Simulation summary

With RPBE//rev-vdW-DF2, we obtain for the elementary step *HCOOH → *HCOO + *H on Ru(0001) in the presence of 1.9 adsorbed MeCp per nm² (simulation cell of 1.59 nm² in the surface plane) (remark: the clean surface's cell may differ in width) a ΔΔE_TS (covered − clean, each vs. gas phase) of -0.04 eV.

With r2SCAN+rVV10//rev-vdW-DF2, we obtain for IrF6* + H* → IrF5* + HF* on Ir(211) (5.5 H/nm² precoverage) (simulation cell of 1.09 nm² in the surface plane) (remark: the same calculation in rev-vdW-DF2 missed its lab check on clean surfaces' barriers; only an estimate, as no saddle converged; it binds differently on the clean surface; the clean surface's value is doubtful) a ΔΔE_TS (covered − clean, each vs. gas phase) of 0.97 eV.

Calculations on the reaction MoO2(acac)2* → MoO2(acac)* + acac* on Mo(110) precovered with 11.4 Si per nm² (1.75 nm² cell, acac: acetylacetonate) with rev-vdW-DF2 (remark: this method missed its lab check on clean surfaces' barriers; the barrier may be too high, as the path starts above the reactants' lowest state; DFT didn't follow the whole path; it binds differently on the clean surface) yield a ΔΔE_TS (covered − clean, each vs. gas phase) of 3.80 eV.

With rev-vdW-DF2, we obtain for the decomposition of surface-bound COOH to surface-bound CO2 and H on Rh(211) with 5.6 coadsorbed CO per nm² (simulation cell of 1.07 nm² in the surface plane) (remark: this method missed its lab check on clean surfaces' barriers; the barrier may be too high, as the path starts above the reactants' lowest state; it binds differently on the clean surface) a ΔΔE_TS (covered − clean, each vs. gas phase) of 0.27 eV.